When the H-P pair (H_i–P_N) in GaN (charge 0, spin 1/2, about Cs symmetry, nucleus: Ga with 4 N at 1.91 to 1.96 Å, 4.21 Å from the atom with the most spin, mean of 2 alike) is calculated with PBEsol on HSE06 geometries (remark: this charge is never the stable one), the ⁶⁹Ga quadrupolar coupling constant C_Q is 6.24 MHz and the Voronoi spin population of the atom is 0.006 electrons.

We ran DD-PBE0 on HSE06 geometries on a zinc divacancy (V_Zn–V_Zn) in ZnGaInO4 (space group P2/m) (Ga and Zn ordered in rows, charge -1, spin 1/2, about C1 symmetry, nucleus: Ga with 4 O at 1.83 to 1.88 Å, 3.96 Å from the atom with the most spin) and found that its ⁶⁹Ga quadrupolar coupling constant C_Q is -24.4 MHz and its Voronoi spin population of the atom is 0.000 electrons.

We ran PBEsol on HSE06 geometries on interstitial O next to interstitial O in β-Ga2O3 (space group C2/m) (charge -1, spin 1/2, about Ci symmetry, nucleus: Ga with 6 O at 1.94 to 2.11 Å, 4.26 Å from the atom with the most spin, mean of 2 alike) (remark: this charge is never the stable one) and found that its ⁶⁹Ga quadrupolar coupling constant C_Q is -13.1 MHz and its Voronoi spin population of the atom is 0.003 electrons.